Q: What does PBEsol give for rhombohedral AlSiP (No. 160) (+2.25% biaxial strain in the (11-20) plane)?
A: The volume per atom is 21.0 Å³/atom.